Calculated properties

According to r2SCAN, SrVHO2 [P4/mmm] has a calculated lowest direct bandgap of 0.53 eV.